DFT results

crystal & symmetry & theory & remark & energy of mixing from BP and BAs in the P63mc structure [meV/atom] \\
\hline
B$_{2}$AsP & Cm, monoclinic & hybrid DFT (HSE06) & doubtful: it includes the strain energy of another functional's geometry & 15.87 \\
B4AsP3 & Cm & r²SCAN+D3(BJ) & doubtful: it includes the strain energy of another functional's geometry & 13.51 \\
B$_{4}$As$_{3}$P & Cm, monoclinic & MS-B86bl & - & 13.24 \\